Calculated properties

Al3Ru2 [I4/mmm], C bound to the Ru vacancy, C next to 4 Ru and 1 Al, one Al atom moved from its own site to a site of Ru
functional: PBEsol on rescaled r²SCAN geometries
remark: not checked against measurements
vacancy trapping energy of interstitial carbon neglecting zero-point energy (positive when trapping is favorable): 0.49 eV
Eb(C–vacancy) for interstitial C (positive = bound, incl. r²SCAN ZPE): 0.50 eV

NbN [P-6m2], C trapped at a vacancy of N, C next to 6 Nb and 2 N
functional: PBEsol on rescaled r²SCAN geometries
remark: not checked against measurements
vacancy trapping energy of interstitial carbon neglecting zero-point energy (positive when trapping is favorable): 7.92 eV
Eb(C–vacancy) for interstitial C (positive = bound, incl. r²SCAN ZPE): 7.95 eV